Calculated properties

At the DD-RSH-CAM level, an interstitial fluorine atom in polar orthorhombic HfO₂ (space group Pca2₁) shows a nearest-neighbour F–Hf distance, charge state +1 of 2.05 angstrom and a nearest-neighbour F–Hf distance, charge state -1 of 2.15 angstrom.
According to rev-vdW-DF2, the Cl_Zr substitutional defect in freestanding single-layer β-ZrNCl has a charge state with the lowest formation energy at midgap E_F of -1 e.
At the PW6B95-D3(BJ)//ωB97X-D3(BJ) level, the gas-phase silylation ScCl3 + Si2H6 → Sc(SiH3)Cl2 + SiH3Cl (remark: not checked against measurements; the saddle lies below the separated products) shows an enthalpy of the singlet transition state relative to the separated reactants at 298 K of 84.5 kJ/mol.
At the r2SCAN level, w-GaN:Y with Y at 41.7% of cation sites (σ = 0, Ga₂₈Y₂₀N₄₈ SQS (one configuration), homogeneous P reversal, wurtzite → h-BN-like → inverted wurtzite) (remark: the same calculation in r2SCAN+rVV10 missed its lab check; real films switch at far lower fields) shows an intrinsic E_c from the steepest slope of the path (forward) of 17.9 MV/cm and an ideal coercive field from the steepest point of the switching energy profile, backward of 20.9 MV/cm.
At the r2SCAN level, P42/nmc-phase ZrO₂ whose cation sites are 3.12% Ca and whose O sites are 1.56% vacant, the vacancies compensating the dopant (film constrained in plane to the (111) net of the polar phase, biaxially strained by -2%, own lowest-energy orientation, alloy modeled by one Zr₃₁CaO₆₃ SQS) (remark: not checked against measurements; the tetragonal cell is distorted, and is tetragonal only on average) shows a min(a_pc, b_pc, c_pc) of 5.165 angstrom, a b_pc (a_pc ≤ b_pc ≤ c_pc) of 5.169 angstrom and a longest pseudocubic lattice parameter of 5.276 angstrom.
At the PBE0-D3(BJ) level, the gas-phase reaction BH2(NEtMe) → BH + HNEtMe shows a transition-state imaginary wavenumber (magnitude) of 1417 cm^-1, an internuclear distance of the partially broken B-H bond in the activated complex of 1.463 angstrom, an internuclear distance of the partially broken B-N bond in the activated complex of 1.520 angstrom and a d_TS(N-H), forming bond of 1.180 angstrom.
According to r2SCAN+rVV10, the reaction La-O + NH3 → La-NH2 + H-O of one molecule with one La-O bond in amorphous-phase LaAlO₃ (one representative site: d(La–O) = 2.45 Å, attacked La neighbors 6 O, leaving O neighbors 1 Al + 3 La, ∠La–O–X = 99°, 112°, 121° from this bond) (remark: a learned potential made the glass; the attacked bond doesn't fully break; a higher saddle may lie on the way) has a calculated HOMO–LUMO gap of the transition-state cell at Γ of 3.94 eV.
At the PBEsol level, silicon at the aluminum position in Al₃Nb (space group I4/mmm) (Al sublattice 4d, Strukturbericht D0_22) (remark: not checked against measurements) shows a formation energy relative to the most stable Si site in the extreme Al-rich limit, where a native defect has zero formation energy of 0.00 eV, a formation energy relative to the most stable Si site in the extreme Nb-rich limit, where a native defect has zero formation energy of 0.00 eV and a formation energy relative to the most stable Si site, at the midpoint of the chemical potential range of 0.00 eV.